Simulation summary

* NiMnSe2 (Pna21): DFT (r2SCAN) net moment 0.75 μB per atom
* La3AlC (Pm-3m): DFT (r2SCAN) net moment 0.00 μB per atom